DFT results

1. LaYRe4Si2C2 [Amm2]: PBE average bond length from La to its 4 closest atoms 2.803 Å